First-principles data

compound; symmetry; system; lab value; method; remark; result
TiBiSe2; P-6m2; -; -; LDA; -; "density of states within about 0.4 eV of the Fermi energy 0.651 states/eV per atom; spin polarization P close to the Fermi level 2.17 %; largest local spin magnetic moment μ_spin 0.208 μB"
monoclinic Mg2AgInSe4; Cm; -; -; r2SCAN+rVV10; -; electron effective mass 0.14 m₀
tetragonal Ag6Al; I4/mmm; -; -; PBEsol; -; density of states within about 0.2 eV of the Fermi energy 0.264 states/eV per atom
rhombohedral ordered In0.6Al0.4P0.6Sb0.4 (11-20) surface; R3m; 8.4 Å thick film; -; r2SCAN; -; "mean nearest-neighbour distance 2.519 Å; film thickness measured between the outermost atomic centers 7.821 Å; shortest interatomic distance 2.316 Å"
orthorhombic CaPtAl; Pbcm; -; -; r2SCAN+SOC; -; density of states within about 0.4 eV of the Fermi energy 0.435 states/eV per atom
tetragonal CaAuCuGe2 (100) surface; I-4m2; 6.3 Å thick film; -; HSE03; -; theoretical energy gap 0.00 eV
Ti2NbSi2; P4/mbm; neutral Nb vacancy, 30-atom cell, from the pure elements; -; revTPSS; doubtful: it includes the strain energy of another functional's geometry; formation energy 3.92 eV
2H delafossite AgAlO2; -; Pd dopant on an Al site (Pd_{Al}), 1 out of 8; -; optB86b-vdW; doubtful; "net μ_spin per cell 0.067 μB; largest local spin magnetic moment μ_spin 0.038 μB"
alpha-SnS; -; Ni dopant on a Sn site (Ni_{Sn}), 1 out of 16; -; HSE06; -; "theoretical occupied-unoccupied gap 1.190 eV; net μ_spin per cell 2 μB; largest local spin magnetic moment μ_spin 1.529 μB"
hexagonal LaScO3 (11-20) surface; P-6m2; 14.8 Å thick film; -; r2SCAN; -; ionization potential 4.99 eV
monoclinic LuH2O2Cl (010) surface; P21/m; 6.9 Å thick film; -; HSE06; -; E_vac − E_CBM 2.25 eV
orthorhombic CaTi2N3 (010) surface; Immm; 8.3 Å thick film; -; PBEsol; -; work function 2.95 eV
monoclinic ordered Sn0.25Ge0.625Si0.125; Cm; -; -; HSE06; -; density of states within about 0.4 eV of the Fermi energy 0.024 states/eV per atom
monoclinic ordered Ga0.6Al0.4As; C2/m; -; Ga0.6Al0.4As (alloy, F-43m): band gap = 1.92 eV (film, 296 K, band-edge photoluminescence peak energy, composition by AES); PBEsol; -; theoretical energy gap 0.00 eV
orthorhombic Ge2TiSiO8; Pmmm; -; -; optB86b-vdW+U; doubtful: it includes the strain energy of another functional's geometry; energy of mixing ΔE_mix (reference states: GeSiO4 and GeTiO4, both in space group Pmmm) 13.24 meV per atom
YS2; P21/c; (001) surface, 3.9 Å film; -; r2SCAN; -; E_vac − E_CBM 3.58 eV